First-principles data

crystal; system; functional; remark; result
F-terminated α-cristobalite SiO2(101) (4.9 F nm⁻²); etch step (*O)3SiF + H(g) → (*O)2SiHF + *O• (H• breaking the Si-O back bond, from the Si side), 1.63 nm² surface cell; RPBE//r²SCAN+rVV10; not checked against measurements; adsorption energy before reaction (negative if bound) 0.08 eV
Ge(110), with one H on each top Ge atom; etch step (*Ge)(*GeH)2Ge• + CF4(g) → (*Ge)(*GeH)2GeF + CF3(g) (the dangling bond taking F from CF4), 1.36 nm² cell; HSE06-D3(BJ)//r²SCAN+rVV10; not checked against measurements; "adsorption energy before reaction (negative if bound) -0.12 eV; reaction energy (from the separated reactants to the separated products) 0.74 eV; reaction energy (from the separated reactants to the adsorbed products, before desorption) 0.59 eV; desorption energy of the gaseous product 0.15 eV"
(-111) surface of β-ZrF4; ligand transfer F* + HCOOH → HCOO* + HF, which hands HCOO to a top Zr atom (originally bonded to 6 F), 1.80 nm² surface cell; rev-vdW-DF2//r²SCAN+rVV10; not checked against measurements; "adsorption energy before reaction (negative if bound) -1.03 eV; reaction energy (from the separated reactants to the adsorbed products, before desorption) 0.39 eV; reaction energy (from the separated reactants to the separated products, in the surface's lowest form found) 0.20 eV"
otherwise H-terminated Ge(001)-(2×1); "reaction SiH3CH3(g) → SiH3* + CH3* (dissociative adsorption; SiH3 goes to the Sn atom and CH3 to the Ge atom) at neighbouring atoms of two dimers in one row (bare Ge and bare Sn), 2.56 nm² surface cell"; RPBE//r²SCAN+rVV10; not checked against measurements; "adsorption energy before reaction (negative if bound) 0.17 eV; reaction energy (from the separated reactants to the product) -0.68 eV"
Si(110), with one H on each top Si atom; etch step H2O2(g) → H2O (near the surface, with no covalent bond to it) + O (on the site's own Si and its neighbour Si), with the surface's Si-Si (the named bond) parted (the first reaction of H2O2 near the Si-Si chain bond of (*Si)(*SiH)2SiH), 1.25 nm² cell; RPBE//r²SCAN+rVV10; not checked against measurements; "adsorption energy before reaction (negative if bound) 0.08 eV; reaction energy (from the separated reactants to the product) -3.99 eV"
OH-covered amorphous Ta2O5 (4.7 nm⁻²); etch step *Ta + *OH + HCl(g) → *Ta-Cl + H2O(g) (HCl turning OH into H2O), 1.27 nm² surface cell; RPBE//r²SCAN+rVV10; "not checked against measurements; one patch of a glass that a learned potential made; the surface is metastable, as it has a lower form"; "adsorption energy before reaction (negative if bound) -0.14 eV; reaction energy (from the separated reactants to the separated products) 0.78 eV; reaction energy (from the separated reactants to the separated products, at the best site found) -0.42 eV; reaction energy (from the separated reactants to the adsorbed products, before desorption) 0.10 eV"
ZnF2(110) facet; ligand transfer F* + SiCl(CH3)3 → Cl* + SiF(CH3)3, which hands Cl to a top Zn atom (originally bonded to 5 F), 1.65 nm² surface cell; HSE06-D3(BJ)//r²SCAN+rVV10; not checked against measurements; "adsorption energy before reaction (negative if bound) -1.03 eV; reaction energy (from the separated reactants to the separated products) -0.50 eV; reaction energy (from the separated reactants to the adsorbed products, before desorption) -1.14 eV; desorption energy of the gaseous product 0.64 eV; reaction energy (from the separated reactants to the separated products, in the surface's lowest form found) -0.60 eV"
a-Si3N4 (4.3 F nm⁻², 4.3 NH nm⁻²); etch step (*N)3SiF + Cl(g) → (*N)2SiClF + *N• (Cl• breaking the Si-N back bond, from the Si side), pre-reaction Si–F 1.58 Å, Si–N 1.73/1.77/1.80 Å at the reacting Si, 1.80 Å bond cleaved, 1.16 nm² in-plane cell; RPBE//r²SCAN+rVV10; "not checked against measurements; one patch of a glass that a learned potential made; one site of one small amorphous model; the surface is metastable, as it has a lower form; without the halogen atom's spin-orbit coupling"; adsorption energy before reaction (negative if bound) -0.10 eV
unpassivated GaP(110) surface; etch step NF3(g) → F (on 1 Ga) + NF2 (on 1 P) (NF3 breaking its N-F bond), 1.25 nm² surface cell; RPBE//r²SCAN+rVV10; not checked against measurements; "adsorption energy before reaction (negative if bound) 0.23 eV; reaction energy (from the separated reactants to the product) -1.57 eV"